crystal & symmetry & case & method & remark & result \\
\hline
Ag2La4O & I4/mmm & - & r2SCAN+D4 & - & density of states N(E) averaged over approximately EF ± 0.2 eV 0.815 states/eV per atom \\
MoTa7Nb & Imm2 & - & BEEF-vdW & - & density of states N(E) averaged over approximately EF ± 0.4 eV 1.250 states/eV per atom; mixing energy relative to NbMo8 and NbTa8 in the I4/mmm structure -38.36 meV atom⁻¹ \\
TiHfSi & P4/nmm & - & r2SCAN & - & mean atomic volume 17.1 A^3/atom \\
InCo8 & I4/mmm & (0 0 1) slab, 3.6 Å thick & HSE06 & doubtful: the cells may be in different spin or electronic states, so their differences needn't come from the stated change & total magnetic moment per atom 1.69 μB per atom \\
cation-ordered rock-salt trilithium niobate & - & Hf_Nb center, 1 out of 4 & revTPSS & - & total spin moment ms of the cell 1 Bohr magnetons; largest on-site spin moment 0.140 Bohr magnetons \\
Ga3RhSr & I4mm & (1 0 0) slab, 8.7 Å thick & r2SCAN+SOC & doubtful: it includes the strain energy of another functional's geometry & γ_surf 0.96 J/m^2 \\
Ni4PdTi & F-43m & neutral V_Ti center, 24-atom supercell, elemental reference states & r2SCAN & - & E_f 5.00 eV \\
AgPdZr & P63/mmc & - & PBEsol & - & mean atomic volume 17.6 A^3/atom \\